| compound | space group | case | theory | remark | interatomic distance of the most elongated Si-N neighbor pair at 21% applied biaxial strain [Å] |
|---|---|---|---|---|---|
| Si3N4 | P63/m | β-Si3N4-type structure, in biaxial tension in (11-20), equal strains in the plane, free along its normal | r²SCAN | past the peak, where the crystal may have given way; past the first instability in r2SCAN | 2.082 |